- Ag3VS3Se [R3m], neutral Ag interstitial, 32-atom cell, from the pure elements: TM (remark: doubtful: it includes the strain energy of another functional's geometry) defect formation energy 0.9 eV
- MoOCl4 [I4]: LDA V/N 20 Å^3/atom
- vacancy-ordered double perovskite K2TiCl6 [Fm-3m], (111) surface, 22.5 Å film: r2SCAN+rVV10 electron affinity (EA) 4.6 eV
- tetragonal Br1 Cd1 Cl2 Cs1 [P4/mmm, no. 123]: LAK (remark: doubtful: the cell and its end members may not have kept one structure) ΔE_mix vs. Pm-3m CsCdCl3 and Pm-3m CsCdBr3 6.051 meV/atom
- cubic Al1 Co4 Sc1 [F-43m, no. 216], Co-site Ga, substitution level 1/16: PBEsol density of electronic states g(E) within roughly 0.4 eV on either side of the Fermi level 1.146 states/eV per atom, spin polarisation near the Fermi level -38.35 %, maximum spin magnetic moment on a single atom 1.025 μB
- hexagonal Ni7 Pd3 [P-6m2, no. 187], Ni-site Zn (site 4 of 4), 14.3% Zn-doped: PBEsol a-axis lattice constant 2.604 Å, length of lattice vector c 20.57 Å, mean dopant–neighbour distance over the 12 closest atoms 2.578 Å, relative variation of the volume per atom 1.746 %
- hexagonal Cu1 K1 Te1 [P-6m2, no. 187]: r2SCAN+SOC (remark: doubtful: it includes the strain energy of another functional's geometry) E_form -0.7 eV/atom
- hexagonal Fe3 In1 [P6_3/mmc, no. 194], (10-10) slab, film thickness 9.3 Å: PBEsol surface energy per unit area 1.6 J m⁻²